AgCl6Mo (R-3), Nb_Mo center, 1 in 4 / PBEsol / ΔE_sub -2.5 eV
Bi4GeTe7 (P-3m1), Hg_Bi center (site 1 of 2), 1 in 12 / LAK (remark: doubtful: it includes the strain energy of another functional's geometry) / ΔE_sub 1.0 eV
BaO8P2Si (C2/m), Sn_P center, 1 in 8 / r²SCAN+D3(BJ) / ΔE_sub 7.3 eV
CScSnZr (P-3m1), Lu_Sc center, 1 in 8 / PBEsol / ΔE_sub 0.3 eV
cubic perovskite BaO3Zr, Cr_Zr center, 1 in 8 / r²SCAN+rVV10 / ΔE_sub 5.6 eV
In3P2As (Pmm2), Sb substituting for As, 1 in 4 / PBEsol / ΔE_sub 0.5 eV
gamma-CMo (P-6m2), Co_Mo center, 1 in 18 / SCAN+rVV10 (remark: doubtful: it includes the strain energy of another functional's geometry) / ΔE_sub 2.7 eV
CaCuO8W2 (P-1), P_O center (site 4 of 4), 1 in 32 / HSE06 (remark: doubtful: it includes the strain energy of another functional's geometry) / ΔE_sub 5.4 eV
AlPd (P2_13), Ga_Al center, 1 in 16 / LDA (remark: doubtful: it includes the strain energy of another functional's geometry) / ΔE_sub 0.5 eV
InSb (P3m1), Te_Sb center, 1 in 18 / PBEsol (remark: doubtful: it includes the strain energy of another functional's geometry) / ΔE_sub -0.2 eV
D019 Ti3Sn (P63/mmc), Cu substituting for Sn, 1 in 6 / r²SCAN+SOC / ΔE_sub 1.5 eV
GeMg4Sn3Sr2 (C222), As_Sn center (4-fold site), 1 in 9 / PBEsol / ΔE_sub -0.6 eV
As2Ir2Sr (I4/mmm), Al_As center, 1 in 10 / BEEF-vdW / ΔE_sub -0.5 eV
As4Ga3In (P3m1), Si_In center, 1 in 4 / HSE06 (remark: doubtful) / ΔE_sub 1.3 eV
Hf3Ni4Si4 (Immm), Y_Hf center (6-fold site), 1 in 9 / PET-OMat-S (machine-learned potential) / ΔE_sub -0.1 eV
PtS3Se3Sn2 (P3m1), Ge_Sn center (site 2 of 2), 1 in 8 / PBEsol (remark: doubtful: it includes the strain energy of another functional's geometry) / ΔE_sub 0.7 eV
Rh5Ti6V (C2/m), Cu_Rh center (next to 4 Rh, 8 Ti and 2 V), 1 in 15 / r²SCAN+rVV10 / ΔE_sub 1.5 eV
As2Cd (I4_122), substitutional vanadium impurity at the cadmium site, 1 in 16 / HSE06 / ΔE_sub 0.1 eV
SiSrZn (P6_3/mmc), Ga_Si center, 1 in 8 / AM05 (remark: doubtful: it includes the strain energy of another functional's geometry) / ΔE_sub 0.4 eV
Sn3Ge8Si (Cm), As substituting for Ge (site 8 of 8), 1 in 24 / optB86b-vdW (remark: doubtful: it includes the strain energy of another functional's geometry) / ΔE_sub 0.2 eV
BNb2Ru6 (Fm-3m), Ti_Nb center, 1 in 8 / HSE06 / ΔE_sub 0.0 eV
ilmenite CdO3Sn (R-3), Si_O center, 1 in 24 / PBEsol+D3(BJ) (remark: doubtful: it includes the strain energy of another functional's geometry) / ΔE_sub 5.3 eV
Co2In3 (P-3m1), Fe_Co center, 1 in 12 / r²SCAN (remark: doubtful: the cells may differ in a second way, such as a distortion that only some of them made, so their differences needn't come from the stated change) / ΔE_sub -0.5 eV
GaInSSe (C2/m), P_S center, 1 in 6 / GAM (remark: doubtful: it includes the strain energy of another functional's geometry) / ΔE_sub 1.9 eV
O4Sn3 (P2_1/c), Pt_Sn center (6-fold site), 1 in 12 / BEEF-vdW / ΔE_sub 3.8 eV
BaMnP2Rh (I-4m2), Re_Mn center, 1 in 5 / MACE-MPA-0 (machine-learned potential) / ΔE_sub 0.4 eV
AlIn5P4Sb2 (P1), Ru_In center (site 1 of 5), 1 in 20 / PBEsol (remark: doubtful) / ΔE_sub 1.0 eV
Al6Cu6Ti (C2/m), Pb_Al center (site 2 of 3), 1 in 12 / r²SCAN+rVV10+SOC (remark: doubtful: it includes the strain energy of another functional's geometry) / ΔE_sub 2.0 eV
C3Ta2TiV3 (P3m1), Fe_V center (site 1 of 3), 1 in 12 / HSE06 / ΔE_sub 2.6 eV
Hf3Y2Zn2 (R3m), Hg_Zn center (next to 4 Hf, 4 Y and 3 Zn), 1 in 8 / HSE06 / ΔE_sub -0.1 eV
AsAuSr (P-6m2), Zn_Au center (site 2 of 2), 1 in 12 / PBEsol / ΔE_sub 0.7 eV
La3Pt2CuIn3 (P31m), Gd substituting for La, 1 in 9 / SevenNet-l3i5 (machine-learned potential) / ΔE_sub 0.0 eV